Calculated properties

GGA-PBEsol run on LaGeAsO6 in P312 finished: net moment = 0.00 μB/atom
r²SCAN run on Mg3B4 in Immm finished: net moment = 0.00 μB/atom
r²SCAN run on CuNi3O4 in I4/mmm finished: net moment = 0.00 μB/atom
r²SCAN run on CeThN2Te in I4mm finished: net moment = 0.00 μB/atom
r²SCAN+rVV10 run on SrPb2Bi2 in R-3m finished: net moment = 0.00 μB/atom
r²SCAN run on LiZn2AlTe4 in I-4 finished: net moment = 0.00 μB/atom
r²SCAN+rVV10 run on BaIn4I6 in C2/m finished: net moment = 0.00 μB/atom
r²SCAN run on Ruddlesden-Popper Ca3Ti2O7 finished: net moment = 0.00 μB/atom
r²SCAN run on Ru2BeO in P3m1 finished: net moment = 0.00 μB/atom
r²SCAN run on α-zirconium nitride bromide finished: net moment = 0.00 μB/atom
r²SCAN run on Ba2SrNbO5(OH) in Cm finished: net moment = 0.00 μB/atom
r²SCAN+rVV10 run on MgF2 (magnesium fluoride) in I4_1/amd finished: net moment = 0.00 μB/atom
r²SCAN+rVV10 run on Sr2YH7 in Immm finished: net moment = 0.00 μB/atom
r²SCAN+rVV10 run on CaB2O4 (calcium metaborate) in C2 finished: net moment = 0.00 μB/atom
r²SCAN+rVV10 run on Li2GeSiO5 in P1 finished: net moment = 0.00 μB/atom
r²SCAN run on Li2BiInS4 in C2/c finished: net moment = 0.00 μB/atom
r²SCAN+rVV10 run on K2TeS2 in Cmc2_1 finished: net moment = 0.00 μB/atom
r²SCAN run on YAuSi in P-6m2 finished: net moment = 0.00 μB/atom
r²SCAN run on ThRu2B2C in I4/mmm finished: net moment = 0.00 μB/atom
r²SCAN run on YMo2Si2C in P4/mmm finished: net moment = 0.00 μB/atom
r²SCAN run on Si2CN2H2 in Cmc2_1 finished: net moment = 0.00 μB/atom
r²SCAN run on BaIn6 in Cmmm finished: net moment = 0.00 μB/atom
r²SCAN run on weberite-type Sm3NbO7 in C222_1 (remark: 4f moments left out) finished: net moment = 0.00 μB/atom
GGA-PBEsol run on Y3MgN in Pm-3m finished: net moment = 0.00 μB/atom
r²SCAN run on Na2MgSn5 in I-42d finished: net moment = 0.00 μB/atom
r²SCAN+rVV10 run on Hf2SeBr5 in Amm2 finished: net moment = 0.03 μB/atom
r²SCAN run on Cs4PbSF4 in Cm finished: net moment = 0.00 μB/atom
r²SCAN run on SrCaAs2O7 in P2_1/c finished: net moment = 0.00 μB/atom
r²SCAN run on WMo2Se4S2 in Amm2 finished: net moment = 0.00 μB/atom
r²SCAN+rVV10 run on RbInBr3 in R-3 finished: net moment = 0.00 μB/atom
r²SCAN run on Rb2NaTlF6 in Fm-3m finished: net moment = 0.00 μB/atom
r²SCAN run on BaPdH2 in P4/mbm finished: net moment = 0.00 μB/atom